[r2SCAN+rVV10] α-In2Se3-type monolayer In2SSe2 (Se-In-S-In-Se, bottom to top), uniform polarization reversal at fixed lattice, at the transition state (remark: not checked against measurements): minimum In–S distance for 6-fold coordinated In = 2.57 angstrom, d_max(In–S) for 6-coordinated In = 3.33 angstrom, minimum In–Se distance for 6-fold coordinated In = 2.62 angstrom, d_max(In–Se) for 6-coordinated In = 2.69 angstrom